Within HSE12s+SOC, W3TiC2Si2 (space group P3m1) is found to have an electronic density of states near the Fermi level (within about 0.2 eV) of 0.342 states/eV per atom.
Within PBEsol, AlTi2 (space group P63/mmc) (constrained to the Ti2Sn lattice) is found to have an electronic density of states near the Fermi level (within about 0.2 eV) of 1.320 states/eV per atom.
Within HSE06, HfLu3Pd4 (space group Cm) is found to have an electronic density of states near the Fermi level (within about 0.2 eV) of 0.439 states/eV per atom.
Within HISS, Ag3Si2Sr (space group P6/mmm) is found to have an electronic density of states near the Fermi level (within about 0.2 eV) of 0.424 states/eV per atom.
CMo2NTa2 (space group Pm) was studied in SCAN, where its electronic density of states near the Fermi level (within about 0.2 eV) equals 0.393 states/eV per atom.
Al2GaGe (space group R3m) was studied in r2SCAN, where its electronic density of states near the Fermi level (within about 0.2 eV) equals 0.237 states/eV per atom, its mean Fermi speed equals 11.14 10⁵ m/s, its ħω_p (directional average) equals 6.722 eV, its in-plane Drude plasma frequency equals 6.911 eV, its intraband plasma energy for polarisation parallel to the c axis equals 6.327 eV and its orientationally averaged ρλ figure of merit equals 13.37 10⁻¹⁶ Ω m².
Ba2NbO6Zr (space group Fm-3m) was studied in LAK, where its electronic density of states near the Fermi level (within about 0.2 eV) equals 0.227 states/eV per atom.
Within optB88-vdW, Lu2AuO2 (space group I4/mmm) is found to have an electronic density of states near the Fermi level (within about 0.2 eV) of 0.186 states/eV per atom.
Within PBEsol, AlAsGaN (space group R3m) (+3.6% [0001]/[11-20] shear strain) is found to have an electronic density of states near the Fermi level (within about 0.2 eV) of 0.161 states/eV per atom, a mean Fermi speed of 5.205 10⁵ m/s, a ħω_p (directional average) of 2.962 eV, an orientationally averaged ρλ figure of merit of 32.53 10⁻¹⁶ Ω m², a strain energy per atom of 2.389 meV/atom and a τ of 1.333 GPa.
Within r2SCAN, Bi3SbY4 (space group Cmmm) is found to have an electronic density of states near the Fermi level (within about 0.2 eV) of 0.111 states/eV per atom.
LiPt2Ru (space group P4/mmm) (constrained to the RuPt2Au lattice) was studied in HISS, where its electronic density of states near the Fermi level (within about 0.2 eV) equals 0.574 states/eV per atom and its mean Fermi speed equals 5.377 10⁵ m/s.
Al3CaRu2 (space group P4/mmm) was studied in r²SCAN+rVV10, where its electronic density of states near the Fermi level (within about 0.2 eV) equals 0.485 states/eV per atom.